Q: What does PBE give for a 2D slab of 1T-platinum(IV) selenide (2 layers thick) (remark: doubtful: it includes the strain energy of another functional's geometry)?
A: The cleavage energy Ecl is -0.12 J m⁻².

Task: estimate the LDA result for a 2D slab of rhombohedral GeSb2Se4 (space group R3m) (2 layers thick).
Answer: cleavage energy Ecl 0.50 J m⁻²

Task: estimate the PET-OMat-S+D3(BJ) (machine-learned potential) result for a 2D slab of 1T-stannic selenide (space group P-3m1) (3 layers thick).
Answer: cleavage energy Ecl 0.39 J m⁻²

Task: estimate the PET-OMAD-S+D3(BJ) (machine-learned potential) result for a 2D slab of PbFCl-type calcium hydride bromide (thickness 1 layer).
Answer: cleavage energy Ecl 0.52 J m⁻²